{"compound": "InGaZnO4", "space_group": "P2/m", "system": "pair made of fluorine at an interstitial site and hydrogen at an interstitial site, Ga and Zn ordered in rows, charge +1, spin 1/2, about C1 symmetry, nucleus: F with 2 Zn at 1.96 to 1.99 Å, 1 Ga at 2.02 Å and 1 H at 2.08 Å, part of the defect, 4.31 Å from the atom with the most spin", "method": "HSE06", "remark": "a lower, rearranged state exists; in a test radical the isotropic part was over 25% off the all-electron value", "isotropic ¹⁹F hyperfine coupling a [MHz]": 31.8, "axial ¹⁹F hyperfine coupling b (A∥ = a + 2b) [MHz]": 27.4}
{"compound": "monoclinic HfO2", "space_group": "P21/c", "system": "F on O's site next to interstitial N, charge +1, spin 1/2, on the O site with 3 Hf at a mean 2.08 Å, about C1 symmetry, nucleus: F with 3 Hf at 2.15 to 2.26 Å and 1 O at 2.45 Å, part of the defect, 2.54 Å from the atom with the most spin", "method": "DD-PBE0 on HSE06 geometries", "remark": "this charge is never the stable one", "isotropic ¹⁹F hyperfine coupling a [MHz]": 1.11, "axial ¹⁹F hyperfine coupling b (A∥ = a + 2b) [MHz]": 6.41, "net spin on the atom (in its Voronoi cell) [electrons]": 0.002}
{"compound": "low quartz (SiO2)", "system": "pair made of nitrogen replacing oxygen and fluorine at an interstitial site, charge +1, spin 1/2, about C1 symmetry, nucleus: F with 1 N at 1.33 Å, part of the defect, 1.33 Å from the atom with the most spin", "method": "HSE06", "remark": "in a test radical the isotropic part was over 25% off the all-electron value", "isotropic ¹⁹F hyperfine coupling a [MHz]": 177, "axial ¹⁹F hyperfine coupling b (A∥ = a + 2b) [MHz]": 339}
{"compound": "zincblende Si0.5Ge0.5", "system": "pair made of a germanium vacancy and fluorine at an interstitial site, an ordered alloy, charge -2, spin 1/2, about Cs symmetry, nucleus: F with 1 Si at 1.62 Å, part of the defect, 2.77 Å from the atom with the most spin", "method": "DD-PBE0 on HSE06 geometries", "remark": "rough, as it's sensitive to the k-mesh", "isotropic ¹⁹F hyperfine coupling a [MHz]": 0.37, "axial ¹⁹F hyperfine coupling b (A∥ = a + 2b) [MHz]": 10.8}
{"compound": "baddeleyite (ZrO2)", "system": "pair made of fluorine at an interstitial site and hydrogen at an interstitial site, charge -1, spin 1/2, about C1 symmetry, nucleus: F with 3 Zr at 2.11 to 2.48 Å and 2 O at 2.26 to 2.27 Å, part of the defect, 3.43 Å from the atom with the most spin", "method": "PBEsol on HSE06 geometries", "remark": "this charge is never the stable one; in a test radical the isotropic part was over 25% off the all-electron value", "isotropic ¹⁹F hyperfine coupling a [MHz]": 3.39, "axial ¹⁹F hyperfine coupling b (A∥ = a + 2b) [MHz]": 2.94}
{"compound": "α-Al2O3", "space_group": "R-3c", "system": "F on O's site next to a vacancy of O, charge 0, spin 1/2, about C1 symmetry, nucleus: F with 3 Al at 1.77 to 2.07 Å, part of the defect, 2.53 Å from the atom with the most spin", "method": "r²SCAN on HSE06 geometries", "remark": "in a test radical the isotropic part was over 25% off the all-electron value", "isotropic ¹⁹F hyperfine coupling a [MHz]": 1170, "axial ¹⁹F hyperfine coupling b (A∥ = a + 2b) [MHz]": 77.8}
{"compound": "diamond cubic Si", "space_group": "Fd-3m", "system": "pair made of a monovacancy and fluorine at an interstitial site, charge -1, spin 1, about C3v symmetry, nucleus: F with 1 Si at 1.63 Å, part of the defect, 2.82 Å from the atom with the most spin", "method": "PBEsol on HSE06 geometries", "remark": "rough, as it's sensitive to the k-mesh; in a test radical the isotropic part was over 25% off the all-electron value", "isotropic ¹⁹F hyperfine coupling a [MHz]": -1.30, "axial ¹⁹F hyperfine coupling b (A∥ = a + 2b) [MHz]": -3.67}
{"compound": "hafnon (HfSiO4)", "system": "fluorine replacing oxygen, charge 0, spin 1/2, about Cs symmetry, nucleus: F with 2 Hf at 2.09 to 2.24 Å and 1 O at 2.39 Å, part of the defect, 2.56 Å from the atom with the most spin", "method": "HSE06", "remark": "this charge is never the stable one; in a test radical the isotropic part was over 25% off the all-electron value", "isotropic ¹⁹F hyperfine coupling a [MHz]": -1.25, "axial ¹⁹F hyperfine coupling b (A∥ = a + 2b) [MHz]": 1.59}
{"compound": "wurtzite ZnO", "system": "pair made of fluorine replacing oxygen and nitrogen replacing oxygen, charge +1, spin 1/2, about Cs symmetry, nucleus: F with 4 Zn at 2.15 to 2.24 Å, part of the defect, 3.21 Å from the atom with the most spin", "method": "r²SCAN on HSE06 geometries", "remark": "in a test radical the isotropic part was over 25% off the all-electron value", "isotropic ¹⁹F hyperfine coupling a [MHz]": -12.9, "axial ¹⁹F hyperfine coupling b (A∥ = a + 2b) [MHz]": 0.23}
{"compound": "bixbyite In2O3", "space_group": "Ia-3", "system": "Ge on In's site next to interstitial F, charge +1, spin 1/2, on the In site with 6 O at a mean 2.18 Å, about C1 symmetry, nucleus: F with 2 In at 2.10 to 2.14 Å and 1 O at 2.34 Å, part of the defect, 2.34 Å from the atom with the most spin", "method": "DD-PBE0 on HSE06 geometries", "remark": "a lower, rearranged state exists", "isotropic ¹⁹F hyperfine coupling a [MHz]": 80.2, "axial ¹⁹F hyperfine coupling b (A∥ = a + 2b) [MHz]": 101, "net spin on the atom (in its Voronoi cell) [electrons]": 0.048}
{"compound": "Si2N2O", "space_group": "Cmc21", "system": "F on O's site next to a vacancy of Si, charge -2, spin 1/2, about C1 symmetry, nucleus: F with 1 Si at 1.58 Å, part of the defect, 3.0 Å from the atom with the most spin", "method": "HSE06", "remark": "in a test radical the isotropic part was over 25% off the all-electron value", "isotropic ¹⁹F hyperfine coupling a [MHz]": -7.13, "axial ¹⁹F hyperfine coupling b (A∥ = a + 2b) [MHz]": 3.64}
{"compound": "4H-SiC", "system": "pair made of fluorine replacing carbon and nitrogen at an interstitial site, 4H polytype, charge +1, spin 1/2, on the hexagonal site of C, about Cs symmetry, nucleus: F with 1 Si at 1.62 Å, part of the defect, 1.96 Å from the atom with the most spin", "method": "r²SCAN on HSE06 geometries", "remark": "a lower, rearranged state exists; in a test radical the isotropic part was over 25% off the all-electron value", "isotropic ¹⁹F hyperfine coupling a [MHz]": 537, "axial ¹⁹F hyperfine coupling b (A∥ = a + 2b) [MHz]": 171}